Calculated properties

Crystal  Case  Functional  Largest spin moment on one atom [μB]
CrOCl  2D form  revPBE  3.064